Zr2Si in I4/mcm, interstitial Cl by PBEsol + defect scattering theory (remark: not checked against measurements) → direction-averaged residual resistivity per atomic percent in the dilute limit 44.8 μΩ cm per at.%
HfCp(NMe2)3 adsorbed on dried amorphous SiO2, with strained, exposed Si and 1.4 free OH per nm², not dissociated, surface concentration 0.69E14 cm-2 by r2SCAN+rVV10 (remark: this method missed its lab check; partly dissociated, with a bond stretched by over 18%; one small patch, and a learned potential made the glass; the surface is metastable, as it has a lower form) → electronic adsorption energy ΔE_ads, exothermic negative -3.56 eV